crystal & symmetry & case & method & remark & formation enthalpy [eV] \\
\hline
Hf$_{2}$PdNi$_{9}$ & P4/mmm & V$_{\mathrm{Pd}}$ (q = 0) defect, pure-element reservoirs, 48-atom supercell & SevenNet-l3i5 (machine-learned potential) & - & 1.42 \\
IrAsTe & Pmn2$_{1}$ & V$_{\mathrm{As}}$ (q = 0) defect, pure-element reservoirs, 24-atom supercell & r2SCAN & - & 3.55 \\
SrMgCu2 & P63/mmc & neutral C interstitial, 32-atom cell, from the pure elements & HSE06 & doubtful: it includes the strain energy of another functional's geometry & 2.24 \\
Y$_{2}$AuZn & Fm-3m & Au$_{\mathrm{Zn}}$ (q = 0) defect, pure-element reservoirs, 32-atom supercell & SG4 & doubtful: it includes the strain energy of another functional's geometry & -0.99 \\
GeSi$_{8}$C & Cm & Si$_{\mathrm{Ge}}$ (q = 0) defect, pure-element reservoirs, 60-atom supercell & PBEsol & - & -0.07 \\
PtAgF$_{6}$ & R-3 & Pt$_{\mathrm{Ag}}$ (q = 0) defect, pure-element reservoirs, 32-atom supercell & PET-OMAD-S (machine-learned potential) & - & 1.29 \\
Sc$_{4}$Rh$_{2}$CuZn & R-3m & V$_{\mathrm{Sc}}$ (q = 0) defect (8-fold site), pure-element reservoirs, 32-atom supercell & r2SCAN & - & 2.37 \\
AgCN$_{4}$H$_{4}$ & P-1 & V$_{\mathrm{H}}$ (q = 0) defect (site 4 of 4), pure-element reservoirs, 40-atom supercell & HSE06+D3(BJ) & doubtful: it includes the strain energy of another functional's geometry & 2.01 \\
In$_{2}$Ga$_{5}$As$_{6}$Sb & Imm2 & Ga$_{\mathrm{As}}$ (q = 0) defect (site 4 of 6), pure-element reservoirs, 28-atom supercell & r2SCAN & - & 2.18 \\
YSc4InN6 & Pm & neutral N vacancy (next to 1 In and 5 Sc), 24-atom cell, from the pure elements & r2SCAN & - & 3.35 \\
Mg$_{2}$Ni$_{3}$In & P6$_{3}$/mmc & V$_{\mathrm{Ni}}$ (q = 0) defect, pure-element reservoirs, 36-atom supercell & HSE06 & doubtful: it includes the strain energy of another functional's geometry & 0.94 \\
LaTi$_{2}$AlO$_{6}$ & Pmc2$_{1}$ & V$_{\mathrm{O}}$ (q = 0) defect (site 1 of 4), pure-element reservoirs, 40-atom supercell & BEEF-vdW & doubtful: it includes the strain energy of another functional's geometry & 5.37 \\